DFT results

| Compound | Symmetry | Case | Theory | Remark | Result |
|---|---|---|---|---|---|
| Mg2VSb3 | Cmc21 | on the lattice of Mg2PSb3 | r²SCAN | - | mean NN distance 2.978 angstrom; mean V-site bond distance (CN = 4) 2.939 angstrom |
| Hg5SnS3TeSe2 | Cm, no. 8 | - | LAK | doubtful: it includes the strain energy of another functional's geometry | formation energy from the elements -0.01 eV/atom |